Computed values

[r2SCAN] amorphous In-Ga-Zn-O (In:Ga:Zn = 2:1:3), O atom (bonded to 2 In and 2 Zn; 3.37 Å from the defect) at an O vacancy holding two H (charge +2; as one H on metal and a hydroxyl; the missing O was bonded to 4 In; nearest metals In at 2.2 Å, In at 2.2 Å, In at 2.5 Å, Zn at 3.0 Å and In at 3.1 Å) (remark: such values missed their lab check; a learned potential made the glass; includes a lasting rearrangement of the glass): ¹⁷O quadrupolar coupling constant C_Q = 3.03 MHz, electric field gradient asymmetry parameter = 0.67
[LAK on r2SCAN geometries] amorphous ternary oxide containing indium and zinc in a mole ratio of 5 to 1, O atom (bonded to 3 In; 3.25 Å from the defect) at an O vacancy with one H 3.7 Å away (charge -1; as H on metal; the missing O was bonded to 3 In; the metals nearest to the vacant site are In at 1.9 Å, In at 2.0 Å, In at 2.4 Å, In at 2.7 Å and Zn at 4.0 Å) (remark: such values missed their lab check; a learned potential made the glass; the structure isn't a minimum in HSE06; it may ionize in a larger cell; metals trap two of the electrons, and in HSE06 such forms are almost never as stable as charge +1): ¹⁷O quadrupolar coupling constant C_Q = 4.63 MHz
[optB88-vdW//rev-vdW-DF2] HCO adsorbed on Ru(10-15) precovered with 1.2 chd per nm², 1.69 nm² cell, chd: 1,3-cyclohexadiene (remark: the same calculation in rev-vdW-DF2 missed its lab check on clean surfaces): formation energy w.r.t. CH4(g) + H2O(g) + H2(g) = 1.01 eV
[ωB97M-V/C-PCM//B3LYP-D4] reaction of H3PO4 in water that cleaves the Hf–N bond of Hf(NH2)3–NHHf(NH2)3, a cluster model of N-rich Hf nitride, microsolvated by 3 extra waters, 1 mol/L etchant, metal binds the entering ligand first (remark: this method missed its lab check; the metal has fewer neighbors than in many solids, so may react far more easily than its film; the metal may hold too few waters; ωB97M-V's barriers on metals are below measured ones; forms with a further bridge, which can be much lower, were left out): overall free-energy barrier ΔG‡ (25 °C, largest climb from the reactants or any earlier minimum, even an off-pathway one) = 81.6 kJ/mol, common logarithm of the transition-state theory (TST) rate per bond per second in 1 molar etchant at 25 °C = -1.5
[LAK on r2SCAN geometries] amorphous In-Ga-Zn-O (In:Ga:Zn = 1:1:2), O atom (bonded to 3 In; 3.12 Å from the defect) at an O vacancy (charge 0; the missing O was bonded to 2 In and 1 Ga; nearest metals Ga at 1.5 Å, In at 1.7 Å, In at 2.2 Å, Ga at 3.3 Å and Ga at 3.5 Å) (remark: such values missed their lab check; a learned potential made the glass): ¹⁷O quadrupolar coupling constant C_Q = 4.37 MHz
[harmonic transition-state theory on r2SCAN+rVV10//rev-vdW-DF2] the reaction Al(Me-amd)* → Al* + Me-amd* on Al-terminated Ni2Al3(10-11), Me-amd: N,N'-dimethylacetamidinate (remark: the same calculation in rev-vdW-DF2 missed its lab check on barriers): log10 of the forward rate coefficient in s⁻¹ at 200 °C = 4.8, log10 of the forward rate coefficient in s⁻¹ at 300 °C = 6.3, log10 of the forward rate coefficient in s⁻¹ at 400 °C = 7.4, log10 of the reverse reaction rate per site in s⁻¹ at unit coverages and 300 °C = 0.8
[RPBE on r2SCAN geometries] hexagonal vanadium aluminum carbide in P63/mmc, hexagonal, cadmium on the carbon site (Cd_C) (remark: not checked against measurements): dissolution energy of Cd with bulk Cd and diamond as reference states = 8.58 eV
[harmonic transition-state theory on rev-vdW-DF2] reaction Ru(acac)3* → Ru(acac)2* + acac* on Al-terminated RuAl(100) precovered with 22.3 Ru per nm², 1.61 nm² cell, acac: acetylacetonate (remark: this method missed its lab check on clean surfaces' barriers; the barrier may be too high, as the path starts above the reactants' lowest state; the search may have missed a lower arrangement of the layer; only an estimate, as no saddle converged; may be too fast, as any rise to the separated fragments isn't counted): log10 of the forward rate coefficient in s⁻¹ at 200 °C = 8.1, log10 of the forward rate coefficient in s⁻¹ at 300 °C = 9.0, log10 of the forward rate coefficient in s⁻¹ at 400 °C = 9.6, log10 of the reactive sticking probability at 300 °C = 0.0
[B3LYP-D4/C-PCM] fourth transition state in the aqueous cleavage of the Si-N bond of Si(CH3)(NH2)2-NHSiH3 (a cluster model of SiCN) by F⁻ with NH4⁺, 3 further explicit waters, etchant at 1 mol/L, its parts already together, associative path; at this point: Si-N breaks: length of the Si–N bond to the leaving group = 2.505 Å, modulus of the imaginary frequency ωi = 98 cm-1
[PBEsol] wz-Al0.75Sc0.25N:Ca,Hf with 8.33% Ca and 8.33% Hf as percentages of all cation sites, stress-free, one Al28Sc12Hf4Ca4N48 SQS, most favourable unconstrained ferroelectric reversal path identified in a cell of 48 f.u. (remark: not checked against measurements): polarization reversal barrier = 43.5 meV per formula unit
[HSE06] Si vacancy with added H near the interface of SiO2 on Si0.75Ge0.25(001) strained to Si, z = 3.5 Å into Si0.75Ge0.25, with z = 0 at interface 1 (remark: one site in one model; a nearby site is lower; a lower state of another sort isn't counted; the defect moves or rebonds away from this site; not checked against measurements): H binding energy at fixed charge state q = +1 (free-atom reference, positive = bound) = 3.69 eV, H binding energy Eb (free-atom reference, positive if bound, EF at the Si0.75Ge0.25 CBM) = 3.52 eV
[HSE06 ΔSCF on r2SCAN+rVV10 geometries] hydroxyl-covered (0001) face of alpha-Al2O3 bearing 15.3 bridged OH groups per square nanometre, C atom (in a molecule with no bond to the surface; bonded to 3 H and C; one of 8 alike) of intact adsorbed Hf(NEt2)4, surface concentration Γ = 0.73 nm⁻² (remark: not checked against measurements): core-level C 1s binding-energy shift (relative to C bonded to 3 H and C in gaseous Hf(NEt2)4) = -0.78 eV
[RPBE on r2SCAN geometries] cubic trimolybdenum silicide in Pm-3n, cubic, Mn_i migration: magnetic moment of Mn at the transition state = 0 Bohr magnetons
[r2SCAN on PBEsol geometries] orthorhombic nickel monosilicide in Pnma, orthorhombic, randomly distributed F_Si substitutional defects, defect-to-lattice-site ratio 6.2:100, corresponding to 12% of the silicon positions (remark: many defects may have changed form on relaxing; a cell changed shape, which a film might not allow): electronic density of states at the Fermi energy, N(EF) = 0.30 states/(eV atom)
[RPBE on rescaled PBEsol geometries] hexagonal cobalt in P63/mmc, hexagonal, (0001) cleavage through a layer of substitutional Hf on Co sites, 4.78 Hf atoms/nm² (1 per 4 primitive surface cells), charge-neutral supercell, cleaved between atomic layers 1.98 Å apart (remark: the same calculation in PBEsol missed its lab check): relaxed ΔW_sep per Hf atom (bulk-to-surface E_seg, negative if embrittling) = -0.66 eV, relative shift of the relaxed separation work from the pure-crystal value = -12.6 %
[rev-vdW-DF2] bilayer of SnSSe (S-Sn-Se from the bottom) on SnSSe (Se-Sn-S from the bottom) in AcB AcB stacking, site order: bottom to top, uppercase = anion (remark: not checked against measurements): Ev vs. top-surface vacuum level = -6.174 eV, conduction band minimum relative to the top vacuum level = -5.385 eV
[rev-vdW-DF2] SiH2F2* on Si/Ti-terminated Ti5Si3(0001) (remark: the program warned about an electronic state): ΔZPE of adsorption = 0 eV, Bader charge on the adsorbate (net) = -1.04 e, work function change upon adsorption at one adsorbate per 1.44 nm² = 0.46 eV, top harmonic vibrational frequency of the adsorbed species = 1449 cm-1
[r2SCAN] 4H-silicon carbide, boron–beryllium defect pair (B_Si–Be_Si), 4H polytype, charge -1, on the Si site with 4 C at 1.89 to 1.90 Å, atom: B with 4 C at 1.61 to 1.96 Å, part of the defect: ground-state q_Bader(B) = 1.70 e
[r2SCAN] ZnO in the NaCl (B1) structure containing 8.33% lithium and 8.33% boron on the metal sites, cell and ions relaxed to zero stress, single Zn40Li4B4O48 SQS cell (remark: the same calculation in r2SCAN+rVV10 missed its lab check): ΔE relative to wurtzite = 176.4 meV per formula unit
[CCSD(T)//ωB97X-D3(BJ)] gas-phase conversion of SiF2(CH3)2 to SiF3CH3 via protonolysis by HF with release of CH4 (remark: the same calculation in ωB97M-V missed its lab check on activation energies): 298 K activation enthalpy for the singlet channel measured from the separated-reactant asymptote = 145.6 kJ/mol
[HSE06 on r2SCAN+rVV10 geometries] AlN in the NaCl (B1) structure containing 4.17% boron and 4.17% yttrium on the metal sites, cell and ions relaxed to zero stress, single Al44B2Y2N48 SQS cell (remark: not checked against measurements): ΔEv relative to wurtzite (anion alignment) = 0.89 eV, conduction-band offset relative to the wurtzite phase, aligned at the anions = 0.10 eV
[HSE06] germanium-I, substitutional mercury impurity (Hg_Ge), most favourable atomic arrangement for each defect charge: one third of the trace of the isotropic elastic dipole tensor, Tr(P)/3, in the -2 charge state with the Fermi energy at the valence-band edge (positive if the defect expands the lattice) = 5.7 eV
[CCSD(T)//ωB97X-D3(BJ)] gas-phase dissociation LaCl3(OMe2) → LaCl2(OMe2) + Cl (remark: not checked against measurements): BDE(0 K) = 5.52 eV
[PBEsol] α-cristobalite SiO2(101) surface with 4.9 NH2/nm², band of the symmetric N-H stretch of weakly hydrogen-bonded NH2 bonded to Si (2 modes per cell) at the reacting site after the step N-H* + HfCl4 → N-HfCl3* + HCl, 1.6 nm² supercell (remark: not checked against measurements; one of several forms of this termination; the product may have lower forms): IR intensity per cell with the field normal to the surface = 7.9 km/mol
[B3LYP-D4/C-PCM] second transition state in the aqueous cleavage of the Si-F bond of Si(OH)3-F by OH⁻, 1 further explicit water, etchant at 1 mol/L, associative path; at this point: Si-F breaks: length of the Si–F bond to the leaving group = 2.261 Å, modulus of the imaginary frequency ωi = 175 cm-1
[harmonic transition-state theory on r2SCAN+rVV10//rev-vdW-DF2] *(CH3)2NNH2 → *CH3N(CH2)NH2 + *H on Mo(110) predosed with iodine to 5.3 atoms nm⁻², 1.12 nm² surface supercell (remark: the same calculation in rev-vdW-DF2 missed its lab check on clean surfaces' barriers; the barrier may be too high, as the path starts above the reactants' lowest state; any barrier to entering the layer is left out; may be too fast, as any rise to the separated fragments isn't counted): log10 of the unblocked reaction probability per gas-surface encounter at 300 °C (no blocking by the layer) = -3.5
[HSE06 on r2SCAN geometries] amorphous In-Ga-Zn-O (In:Ga:Zn = 3:1:1), O atom (bonded to 2 In, 1 Ga and 1 Zn; 2.53 Å from the defect) at an O vacancy holding one H (charge -1; as H on metal; the missing O was bonded to 2 In and 2 Zn; nearest metals Zn at 1.7 Å, In at 1.9 Å, Zn at 2.2 Å, In at 2.4 Å and Zn at 3.3 Å) (remark: such values missed their lab check; a learned potential made the glass; it may ionize in a larger cell; metals trap two of the electrons, and in HSE06 such forms are almost never as stable as charge +1): ¹⁷O quadrupolar coupling constant C_Q = -1.29 MHz
[HSE06 on r2SCAN geometries] amorphous ternary oxide containing gallium and zinc in a mole ratio of 1 to 5, O atom (bonded to 1 Ga and 3 Zn; 2.83 Å from the defect) at an O vacancy holding two H (charge 0; as two H on metals; the missing O was bonded to 2 Ga and 1 Zn; nearest metals Ga at 1.8 Å, Zn at 2.0 Å, Ga at 2.8 Å, Zn at 3.2 Å and Zn at 3.3 Å) (remark: such values missed their lab check; a learned potential made the glass; includes a lasting rearrangement of the glass): ¹⁷O quadrupolar coupling constant C_Q = -3.16 MHz
[r2SCAN+rVV10] initially bare W(100), after adsorbing 20.0 F per nm², 0.80 nm² cell (remark: a rebuilt layer, which a real surface needn't reach; r2SCAN+rVV10's magnetism here may be an artefact): broken backbonds per supercell = 6
[rev-vdW-DF2] pristine Ta(110), ordered monolayer of the phosphonic acid C11H26NO3P (R-PO(OH)2 → RPO3H* + ½ H2, R = 11-aminoundecyl), surface density 5.21 molecules per nm², 2 in each cell (remark: this kind of calculation missed its lab check; such tilts were far too large): average chain tilt angle with respect to the surface normal = 26 deg
[r2SCAN+rVV10] hydrogen interstitial embedded in the layer of an unsupported 1T-HfSe2 monolayer (remark: depends on the cell's size; the same atoms are lower as another defect; not checked against measurements): E_form (neutral, from H2 gas) = 1.45 eV
[r2SCAN ΔSCF on r2SCAN+rVV10 geometries] pristine Cu(100), surface Cu atom (bonded to 8 Cu, and to N of the adsorbate; 0.1 Å above the adsorbate-free surface's top heavy atom; one of 4 alike) beside adsorbed atomic N, surface concentration Γ = 0.99 nm⁻²: Cu 2p3/2 core-level binding energy relative to EF (calibrated against one experimental peak) = 932.57 eV, Cu 2p3/2 core-level shift with respect to the substrate line = -0.24 eV, Cu 2p3/2 core-level shift excluding final-state screening, relative to the same line of the substrate = -0.11 eV, relaxation contribution to the Cu 2p3/2 chemical shift with respect to the substrate peak = -0.13 eV